Calculated properties

* BaMgAuSiGe (space group C222$_1$): PET-MAD-S 1.6 (machine-learned potential) Hill-averaged shear modulus G$_H$ 40.81 GPa, E$_{VRH}$ 99.79 GPa, max. Γ phonon freq. (computed cell) 310.8 cm-1, energy relative to the composition-weighted average of BaMgAuSi$_2$ and BaMgAuGe$_2$ in their I$\bar{4}$m2 forms -0.758 meV atom⁻¹, VRH Poisson's ratio 0.223, polycrystalline longitudinal elastic wave velocity v$_l$ 4.114 km/s
* CuSiO$_3$ (space group Pmma), titanium-for-silicon substitution (TiSi), 25% Ti: r2SCAN+D3(BJ) (remark: not the ground state) total spin magnetic moment of the cell 4 μ_B, maximum site-projected spin moment 0.712 μ_B
* BaMo2F8 (space group Immm), (010) surface, 8.3 Å film: DFT (PBEsol) (remark: not the ground state) maximum site-projected spin moment 1.850 μ_B
* SrMgAl3 (space group I-4m2), neutral Mg-on-Al antisite (4-fold site), 45-atom cell: DFT (PBEsol) density of states N(E) averaged over approximately E$_F$ ± 0.4 eV 0.328 states/eV per atom
* Ag$_4$Ta$_3$NbO$_{12}$ (space group Im$\bar{3}$m): HSE06 hybrid DFT D$_{calc}$ 8.446 g/cm3, mean distance to the closest neighbouring atom 2.141 Å, unit-cell edge length a 7.911 Å, mean interatomic distance between tantalum and its 6 nearest neighbouring atoms 1.979 Å, mean interatomic distance between niobium and its 6 nearest neighbouring atoms 1.975 Å
* RhCo4Ga5 (space group P4/mmm), (110) surface, 8.2 Å film: DFT (PBEsol) work function Φ 4.98 eV
* KInAs (space group P-1): r2SCAN meta-GGA orientationally averaged effective hole mass (harmonic average) 0.746 m0
* Mg$_2$CdZn$_3$S$_6$ (space group Cm), bromine-for-sulfur substitution (BrS) (next to 2 Cd and 2 Zn), 1 in 12: r2SCAN+D3(BJ) (remark: doubtful: the moment doesn't fit the electron count, so bands are partly filled on this k-mesh) total spin magnetic moment of the cell 0.889 μ_B, maximum site-projected spin moment 0.091 μ_B
* BaVS$_3$(110) surface (space group Cmc2$_1$), 5.7 Å film: DFT (PBEsol) mean distance to the closest neighbouring atom 2.422 Å, z$_{max}$ − z$_{min}$ of the slab's atomic positions 3.716 Å, minimum distance between any two atoms 2.213 Å
* ScAg$_4$(110) surface (space group I4/m), 13.8 Å film: r2SCAN+SOC work function Φ 4.22 eV
* Ca$_2$RhPd$_3$Ge$_4$ (space group P$\bar{4}$m2), lithium-for-palladium substitution (LiPd) (5-fold site), 16.7% Li: DFT (PBEsol) density of states N(E) averaged over approximately E$_F$ ± 0.4 eV 0.440 states/eV per atom
* Mg$_3$Cd$_3$S$_4$Te$_2$ (space group P3m1): B3LYP computed largest energy gap near the Fermi level 1.230 eV, computed E$_{gap}$ (HOMO-LUMO) 1.230 eV
* Be$_3$ZnTe$_4$ (space group P$\bar{4}$3m), arsenic-for-tellurium substitution (AsTe), 1 in 32: OFR2 (remark: doubtful: it includes the strain energy of another functional's geometry) substitution energy E$_{sub}$ 1.17 eV
* KTiS2 (space group R3m): r2SCAN+D3(BJ) density of states N(E) averaged over approximately E$_F$ ± 0.4 eV 0.614 states/eV per atom
* Pd$_3$Au$_2$Al (space group Cmmm), zinc-for-palladium substitution (ZnPd) (13-fold site), 5.56% Zn: r2SCAN meta-GGA density of states N(E) averaged over approximately E$_F$ ± 0.4 eV 0.282 states/eV per atom
* TlGeSbBr6 (space group P312), (11-20) surface, 10.7 Å film: HSE06 hybrid DFT E$_{vac}$ − E$_{CBM}$ 3.75 eV